DFT results

VWSe4 (P-6m2) was studied in r2SCAN+rVV10, where its V/N equals 20.6 Å³/atom.

Within r2SCAN+rVV10, Y₂CaO₂ (No. 139) is found to have a V/N of 26.1 Å³/atom.

Within r2SCAN, TiCaGeO₅ (No. 15) is found to have a V/N of 12.1 Å³/atom.

SnRbS₄ (No. 14) was studied in r2SCAN+rVV10, where its V/N equals 27.9 Å³/atom.

Within HSE06, MnZnGeO₄ (No. 62) is found to have a V/N of 11.8 Å³/atom.

BiTmO₃ (No. 161) was studied in HSE06, where its V/N equals 15.7 Å³/atom.

Within r2SCAN, Al₃PdCa₂ (No. 8) is found to have a V/N of 21.7 Å³/atom.

Within vdW-DF-cx, TlNaO₂ (No. 166) is found to have a V/N of 13.6 Å³/atom.